First-principles data

ScAuTi2O6 in I-42m by MACE-MPA-0 (machine-learned potential) => lowest optical phonon at the zone centre (negative if imaginary) -227.6 cm⁻¹
ordered Mg0.25Zn0.75O in Pm, [100], [001] shear strain component = +4.5% by PBE => mean distance to the nearest neighbour 1.993 Å, shortest distance from O to its first shell of neighbours 1.977 Å, longest distance from O to its first shell of neighbours 2.019 Å
HfTi3Se5O3 in Pmm2 by PBEsol => volume 18.7 Å³/atom
CuAgB2H8 in P3m1, on the lattice of NaAgB2H8 by revPBE => calculated band gap 2.53 eV